Computed values

Within r2SCAN+rVV10, YCuTe2 (Pnma) is found to have a DOS-weighted average of E − E_VBM over occupied Te 5p states of -2.93 eV.
Within DFT (r2SCAN), HfNi4Zn (F-43m) is found to have a number of 5d electrons per hafnium atom in filled states of 3.4, an EF-referenced center of mass of the occupied Hf 5d partial DOS of -3.09 eV, a number of 3d electrons per nickel atom in filled states of 8.9, an EF-referenced center of mass of the occupied Ni 3d partial DOS of -2.19 eV, a number of 3d electrons per zinc atom in filled states of 9.9 and an EF-referenced center of mass of the occupied Zn 3d partial DOS of -7.58 eV.
Within DFT (r2SCAN), NbFe2Ni (P4/mmm) is found to have a reflectivity (450 nm) of 60 %, a reflectivity (550 nm) of 63 %, a reflectivity (633 nm) of 60 % and a reflectivity (650 nm) of 59 %.
Ba2AgTeO6 (I4/m) was studied in DFT (r2SCAN), where its magnetic moment equals 0.00 μB/atom.
CaZn3Al4 (P4/mmm) was studied in DFT (r2SCAN), where its mean Ca Bader volume equals 14.4 Å3, its mean Zn Bader volume equals 25.8 Å3 and its mean Al Bader volume equals 13.8 Å3.
Within DFT (r2SCAN), Sc3Hf2Al3 (Immm) is found to have a bulk modulus K of 89 GPa.
C11H10O5 (P2_1) was studied in r2SCAN+rVV10, where its average C Bader charge equals 0.38 e, its average H Bader charge equals 0.19 e and its average O Bader charge equals -1.22 e.
Ca8NiAg2 (C2/m) was studied in DFT (r2SCAN), where its visible light transmittance of a 10 nm film equals 52 %, its hyperbolic spectral bandwidth Δ(ħω) equals 0.00 eV and its interband ε2 averaged over 800–2500 nm equals 31.
ZrTiSe4 (P2/m) was studied in HSE06+SOC, where its electron effective mass equals 0.59 mₑ.
Within DFT (r2SCAN), ScFePd6 (Fm-3m) is found to have a magnetisation μ0M of 0.41 T and a degree of spin polarisation at the Fermi energy of -21 %.
TiNb2In (P4/mmm) was studied in DFT (r2SCAN), where its unsigned quadrupole coupling constant (QCC) of Nb equals 25.2 MHz, its position of the highest-frequency peak in the niobium NQR spectrum equals 4.10 MHz, its principal EFG component Vzz at the In site equals -4.84 ×10²¹ V/m², its EFG asymmetry parameter η at the In site equals 0.00, its unsigned quadrupole coupling constant (QCC) of In equals 90.3 MHz and its position of the highest-frequency peak in the indium NQR spectrum equals 15.0 MHz.
Within r2SCAN+U+rVV10, KTl2VCl6 (R-3) is found to have an unsigned quadrupole coupling constant (QCC) of Cl of 15.1 MHz and a position of the highest-frequency peak in the chlorine NQR spectrum of 7.88 MHz.
LaUTiO6 (P-31c) was studied in r2SCAN+U, where its number of 5f electrons per uranium atom in filled states equals 2.6, its DOS-weighted average of E − E_VBM over occupied U 5f states equals -1.69 eV, its number of 3d electrons per titanium atom in filled states equals 1.9, its DOS-weighted average of E − E_VBM over occupied Ti 3d states equals -4.11 eV, its number of 2p electrons per oxygen atom in filled states equals 4.7 and its DOS-weighted average of E − E_VBM over occupied O 2p states equals -3.24 eV.
Within r2SCAN shifted to the HSE06 gap, K2NaPuO5 (Immm) is found to have a refractive index n (λ → ∞) of 1.91, an optical permittivity ε_opt of 3.65, a refractive index at a wavelength of 589 nm of 2.00, a long-wavelength refractive-index anisotropy of 0.024, an optical anisotropy Δn (589 nm) of 0.021 and an Abbe number (νd) of 13.
Within r2SCAN+rVV10, NbW2MoS8 (Pmm2) is found to have a mean atomic volume of 18.4 Å^3/atom.
Within r2SCAN+rVV10, C30H30N4O8 (P-1) is found to have a formation energy of -0.28 eV atom⁻¹.
Within DFT (r2SCAN), ScRh4 (I4/m) is found to have an ε2^inter(0.5 eV) of 102, an ε2^inter(0.75 eV) of 93, an ε2^inter(1 eV) of 63, an ε2^inter(1.25 eV) of 56, an ε2^inter(1.5 eV) of 65 and an ε2^inter(2 eV) of 38.
Within DFT (r2SCAN), Ag3AuZn (C2/m) is found to have a ρλ product along the least favorable axis of 12.4 ×10⁻¹⁶ Ω m².
BaSrCu2O4 (Amm2) was studied in DFT (r2SCAN), where its band-gap shift per unit pressure equals -3.1 meV/GPa, its calculated hydrostatic deformation potential of the gap (dE_g/dlnV) equals 0.27 eV, its calculated volume deformation potential of the minimum direct band gap equals 0.15 eV, its normalized volume derivative of the magnetic moment, (V/M)(dM/dV) equals -0.05 and its bulk modulus of elasticity equals 86.5 GPa.
TiAgAu (P4/nmm) was studied in DFT (r2SCAN), where its ratio of absorption cross-section to particle volume for a small sphere suspended in water at wavelengths of 400 to 700 nm equals 15 μm²/μm³ and its ratio of absorption cross-section to particle volume for a small sphere suspended in water at wavelengths of 700 to 1350 nm equals 3.9 μm²/μm³.
Within DFT (r2SCAN), URhGe2 (Immm) is found to have a mean U Bader volume of 21.3 Å3, a mean Rh Bader volume of 18.9 Å3 and a mean Ge Bader volume of 18.3 Å3.
Ba3NBr3 (C2/m) was studied in r2SCAN+rVV10, where its formation energy equals -1.94 eV atom⁻¹.
Within DFT (r2SCAN), Pd2GaAl8 (C2/m) is found to have a Re(ε) at 633 nm of -7.5 and an ε2 at 633 nm of 41.
V3Fe5 (Im-3m) was studied in DFT (r2SCAN), where its wavelength of the reflectance dip equals 510 nm and its reflectivity at the dip equals 50 %.